Calculated properties

compound & symmetry & theory & density of states at the Fermi energy [per eV per atom] \\
\hline
Sn7Co2Ca3 & Cmmm & DFT (r2SCAN) & 0.60 \\
Zn3CaBa3 & Cmcm & DFT (r2SCAN) & 0.91 \\
Pd3YSi & P4mm & DFT (r2SCAN) & 0.53 \\
Sn7AuHf10 & P-31m & DFT (r2SCAN) & 0.55 \\
ScY3La & C2/c & DFT (r2SCAN) & 0.88 \\
YGeSi & Cmcm & DFT (r2SCAN) & 0.41 \\
InPt3Pd & Pnma & DFT (r2SCAN) & 0.86 \\
In4Ag3PdBa2 & P-4m2 & DFT (r2SCAN) & 0.57 \\
Pt2LaBa & P4/mmm & DFT (r2SCAN) & 0.51 \\
SnAgMg14 & P4/mmm & DFT (r2SCAN) & 0.39 \\
Ag2Pt2La3Ge4 & Immm & DFT (r2SCAN) & 0.59 \\
CuMnO3F & C2/m & r2SCAN+U & 0.098 \\
Rh3Ir2 & P21/m & DFT (r2SCAN) & 1.10 \\
Pb4Th5 & P6_3/mcm & DFT (r2SCAN) & 0.64 \\
AgIr2Mg3Y3 & P-62m & DFT (r2SCAN) & 0.64 \\
Rh6ScSiP3 & P-6 & DFT (r2SCAN) & 0.57 \\